DFT results

Q: What does CCSD(T)//ωB97X-D3(BJ) give for cleavage of the AsHBr–Br bond in gas-phase AsHBr2 (remark: not checked against measurements)?
A: The 0 K bond dissociation energy is 2.52 eV.

Q: What does r2SCAN-D4//ωB97X-D3(BJ) give for the gas-phase dissociation AlMe3(NH3) → AlMe3 + NH3 (remark: not checked against measurements)?
A: The 0 K bond dissociation energy is 1.01 eV.

Q: What does B2GP-PLYP-D3(BJ)//ωB97X-D3(BJ) give for the gas-phase dissociation HOI → OH + I (remark: not checked against measurements)?
A: The 0 K bond dissociation energy is 1.91 eV.

Q: What does r2SCAN-D4//ωB97X-D3(BJ) give for cleavage of the VS–S bond in gas-phase VS2 (remark: not checked against measurements)?
A: The 0 K bond dissociation energy is 4.29 eV.

Task: estimate the B2GP-PLYP-D3(BJ)//ωB97X-D3(BJ) result for the gas-phase dissociation SbEtCl2 → SbCl2 + C2H5 (remark: not checked against measurements).
Answer: 0 K bond dissociation energy 2.37 eV

Task: estimate the r2SCAN-D4//ωB97X-D3(BJ) result for the gas-phase dissociation AlMe2(NHMe) → AlMe2 + NHMe (remark: not checked against measurements).
Answer: 0 K bond dissociation energy 4.06 eV

Task: estimate the PBE0-D3(BJ)//ωB97X-D3(BJ) result for cleavage of the MoO–S bond in gas-phase MoOS (remark: not checked against measurements).
Answer: 0 K bond dissociation energy 4.68 eV

Task: estimate the CCSD(T)//ωB97X-D3(BJ) result for the gas-phase dissociation InH2(SMe) → InH(SMe) + H (remark: not checked against measurements).
Answer: 0 K bond dissociation energy 2.99 eV

Q: What does ωB97M-V//ωB97X-D3(BJ) give for the gas-phase dissociation GaMe2(NEt2) → GaMe2 + NEt2 (remark: not checked against measurements)?
A: The 0 K bond dissociation energy is 3.36 eV.

Task: estimate the ωB97M-V//ωB97X-D3(BJ) result for the gas-phase dissociation AlCl2(OSiMe3) → AlCl2 + OSiMe3 (remark: not checked against measurements).
Answer: 0 K bond dissociation energy 5.74 eV

Q: What does r2SCAN-D4//ωB97X-D3(BJ) give for the gas-phase dissociation AsCl2(NEtMe) → AsCl2 + NEtMe (remark: not checked against measurements)?
A: The 0 K bond dissociation energy is 2.32 eV.

Task: estimate the r2SCAN-D4//ωB97X-D3(BJ) result for the gas-phase dissociation Mo(NH2)4 → Mo(NH2)3 + NH2 (remark: not checked against measurements).
Answer: 0 K bond dissociation energy 2.81 eV

Q: What does PBE0-D3(BJ)//ωB97X-D3(BJ) give for the gas-phase dissociation Sb(vinyl) → Sb + C2H3 (remark: not checked against measurements)?
A: The 0 K bond dissociation energy is 2.51 eV.

Q: What does PBE0-D3(BJ)//ωB97X-D3(BJ) give for the gas-phase dissociation SiMeBr3 → SiBr3 + CH3 (remark: not checked against measurements)?
A: The 0 K bond dissociation energy is 3.69 eV.

Q: What does PBE0-D3(BJ)//ωB97X-D3(BJ) give for the dissociation of gaseous Te(SH) into Te and SH (remark: not checked against measurements)?
A: The 0 K bond dissociation energy is 2.39 eV.

Task: estimate the PBE0-D3(BJ)//ωB97X-D3(BJ) result for the gas-phase dissociation PH2(NHMe) → PH2 + NHMe (remark: not checked against measurements).
Answer: 0 K bond dissociation energy 2.94 eV

Task: estimate the ωB97M-V//ωB97X-D3(BJ) result for the gas-phase dissociation MePO3H2 → CH2P(O)(OH)2 + H (parent molecule: methylphosphonic acid) (remark: not checked against measurements).
Answer: 0 K bond dissociation energy 4.42 eV

Q: What does CCSD(T)//ωB97X-D3(BJ) give for cleavage of the CI–Cl bond in gas-phase CClI (remark: not checked against measurements)?
A: The 0 K bond dissociation energy is 3.33 eV.

Q: What does CCSD(T)//ωB97X-D3(BJ) give for the gas-phase dissociation MgCl(OMe) → MgCl + OCH3 (remark: not checked against measurements)?
A: The 0 K bond dissociation energy is 4.16 eV.

Task: estimate the CCSD(T)//ωB97X-D3(BJ) result for the gas-phase dissociation Zr(OtBu) → Zr + OtBu (remark: not checked against measurements; an atom's spin-orbit lowering may be too small).
Answer: 0 K bond dissociation energy 5.12 eV

Q: What does PBE0-D3(BJ)//ωB97X-D3(BJ) give for cleavage of the MoBr(CO)3–Br bond in gas-phase MoBr2(CO)3 (remark: not checked against measurements; a ground state's spin is unsure)?
A: The 0 K bond dissociation energy is 2.58 eV.

Task: estimate the r2SCAN-D4//ωB97X-D3(BJ) result for cleavage of the In(OH2)–Cl bond in gas-phase InCl(OH2) (remark: not checked against measurements).
Answer: 0 K bond dissociation energy 4.67 eV

Task: estimate the B2GP-PLYP-D3(BJ)//ωB97X-D3(BJ) result for the gas-phase dissociation dmbd → CH3CCH2 + CH3CCH2 (parent molecule: 2,3-dimethyl-1,3-butadiene) (remark: not checked against measurements).
Answer: 0 K bond dissociation energy 4.59 eV

Task: estimate the r2SCAN-D4//ωB97X-D3(BJ) result for the gas-phase dissociation CF3CF=CHF → CHF=CF + CF3 (parent molecule: (Z)-1,2,3,3,3-pentafluoropropene) (remark: not checked against measurements).
Answer: 0 K bond dissociation energy 4.35 eV